We ran LDA on a neutral Mo vacancy (site 2 of 4) in Mo4SSe5Te2 (P1) (24-atom cell, from the pure elements) (remark: doubtful: it includes the strain energy of another functional's geometry) and found that its energy of formation is 3.99 eV.

When a neutral As vacancy (site 2 of 2) in In2AsSb (P1) (32-atom cell, from the pure elements) is calculated with PET-OMat-S (machine-learned potential), the energy of formation is 2.01 eV.